{"compound": "NaBO2", "space_group": "R-3c", "method": "DFT-r2SCAN", "modulus of rigidity [GPa]": 23, "Young's modulus [GPa]": 60}
{"compound": "Lu3SiSe2", "space_group": "Immm, No. 71", "system": "(001) face", "method": "DFT-r2SCAN", "surface energy γ [J/m^2]": 0.75}
{"compound": "LuCdF5", "space_group": "R-3, No. 148", "method": "PBE0", "average volume per atom [A^3/atom]": 13.2}
{"compound": "ZnSc8Hf6N15", "space_group": "R3m", "method": "DFT-r2SCAN", "modulus of rigidity [GPa]": 157, "Young's modulus [GPa]": 382}
{"compound": "chernovite (YAsO4)", "system": "temperature: 300", "method": "DFT-r2SCAN", "phonon thermal conductivity along the c axis at room temperature from r2SCAN Boltzmann transport calculations [W m-1 K-1]": 17.68, "κ_lat/α_linear (r2SCAN, 300 K) [MW/m]": 3.49}
{"compound": "YIn5N6", "space_group": "P31m", "method": "DFT-r2SCAN", "D_calc [g/cc]": 6.46, "energy above the convex hull of competing phases [meV atom⁻¹]": 46, "cohesive energy [eV/atom]": 4.10}
{"compound": "Y5GeTe4", "space_group": "I4/m", "system": "(110) surface", "method": "r2SCAN+rVV10", "electron work function [eV]": 2.93}
{"compound": "Ge5Te2", "space_group": "P-4m2, No. 115", "method": "rev-vdW-DF2", "formation energy from the elements [eV/atom]": 0.04}
{"compound": "PtGeO4", "space_group": "Cmmm, No. 65", "method": "DFT-HSE06", "computed E_g [eV]": 1.25}
{"compound": "LuScSbTe", "space_group": "Pmma, No. 51", "method": "DFT-r2SCAN", "modulus of rigidity [GPa]": 42, "Young's modulus [GPa]": 105}
{"compound": "ScTi2VB8", "space_group": "Fmmm, No. 69", "method": "DFT-r2SCAN", "r2SCAN resistivity of a square wire of width 8 nm at room temperature [μΩ·cm]": 33.4}
{"compound": "Cu2AlO2", "space_group": "P-3m1, No. 164", "method": "DFT-r2SCAN", "average volume per atom [A^3/atom]": 10.3}
{"compound": "Mg2Ti3Rh2AuIn3", "space_group": "I-4m2, No. 119", "system": "(001) face", "method": "DFT-r2SCAN", "surface energy γ [J/m^2]": 1.28}
{"compound": "Rb2Se2O7", "space_group": "C2/c", "method": "DFT-r2SCAN", "D_calc [g/cc]": 3.66, "energy above the convex hull of competing phases [meV atom⁻¹]": -30, "cohesive energy [eV/atom]": 3.61}
{"compound": "rutile MnF2", "method": "DFT-r2SCAN", "D_calc [g/cc]": 3.95, "energy above the convex hull of competing phases [meV atom⁻¹]": -158, "cohesive energy [eV/atom]": 4.55, "measured": "density 3.98 g/cm³ (given as specific gravity), cohesive energy 4.44 eV per atom (heats of formation)"}
{"compound": "Li2BeSiS4", "space_group": "P-42c", "method": "DFT-HSE06", "computed minimum direct energy gap [eV]": 3.66, "D_calc [g/cc]": 2.13, "energy above the convex hull of competing phases [meV atom⁻¹]": 49}
{"compound": "Al5As2", "space_group": "P-4m2, No. 115", "method": "DFT-r2SCAN", "average volume per atom [A^3/atom]": 19.9}
{"compound": "LiCaAsO4", "space_group": "P31c, No. 159", "system": "(10-11) face", "method": "DFT-r2SCAN", "surface energy γ [J/m^2]": 0.78}
{"compound": "Ag2CuAsSe4", "space_group": "I-4, No. 82", "method": "HSE06+D3", "formation energy from the elements [eV/atom]": -0.11}
{"compound": "Na4Ca(CN2)3", "space_group": "Im-3m, No. 229", "method": "DFT-r2SCAN", "clamped-ion dielectric permittivity ε(∞)": 3.02, "wavenumber of the softest optical phonon [cm⁻¹]": 108, "maximum zone-center phonon frequency with LO-TO splitting [cm⁻¹]": 2128, "Pekar factor 1/ε_∞ − 1/ε_0": 0.212}
{"compound": "Nb3Mo3AlSi", "space_group": "R3", "method": "r2SCAN, for the best-conducting or the mean polarisation", "remark": "above a zero of ε1 at 0.12 eV that is too damped to count", "lowest plasmon energy (best-conducting or mean polarization) [eV]": 20.61}
{"compound": "Lu3GaSe2", "space_group": "Immm", "method": "phonons alone in r2SCAN, at 300 K", "electron mean free path λ at room temperature (r2SCAN) [nm]": 16.2}
{"compound": "Na4AgAu", "space_group": "P4/mcc, No. 124", "method": "DFT-r2SCAN", "average volume per atom [A^3/atom]": 25.7}
{"compound": "LaYSb2Te2", "space_group": "P4mm, No. 99", "method": "r2SCAN+rVV10", "D_calc [g/cc]": 6.82, "energy above the convex hull of competing phases [meV atom⁻¹]": 19, "cohesive energy [eV/atom]": 4.58, "density of states at the Fermi level [per eV per atom]": 0.18}
{"compound": "Ca2Dy2Ti2TaNbO8N4", "space_group": "P1, No. 1", "method": "DFT-HSE06", "remark": "4f levels left out", "computed E_g [eV]": 2.68}
{"compound": "Mg2Hf2Te4IBr3", "space_group": "P-3m1", "method": "r2SCAN+rVV10", "modulus of rigidity [GPa]": 14, "Young's modulus [GPa]": 35}
{"compound": "MnPd4", "space_group": "I4/m", "method": "DFT-r2SCAN", "imaginary part of the interband dielectric function averaged over 800–2500 nm": 57.6, "average 700–1350 nm optical absorption per particle volume for a small spherical nanoparticle in water [μm² per μm³]": 3.7, "average 400–700 nm optical absorption per particle volume for a small spherical nanoparticle in water [μm² per μm³]": 14.4}
{"compound": "GeSiAs2", "space_group": "P63mc, No. 186", "method": "r2SCAN+rVV10", "computed minimum direct energy gap [eV]": 1.03}
{"compound": "HfSi2O6", "space_group": "C2/c, No. 15", "method": "DFT-HSE06", "computed minimum direct energy gap [eV]": 7.52}
{"compound": "Mg3SeS2", "space_group": "Cc, No. 9", "method": "DFT-HSE06", "formation energy from the elements [eV/atom]": -1.51}
{"compound": "PdPtCu6", "space_group": "Fm-3m, No. 225", "method": "DFT-r2SCAN", "average volume per atom [A^3/atom]": 12.4}
{"compound": "HgAs2", "space_group": "P43212, No. 96", "method": "phonons at Γ and the response to a field (r2SCAN)", "AMSET input static dielectric constant ε_0": 17.5, "effective polar optical phonon energy [meV]": 9}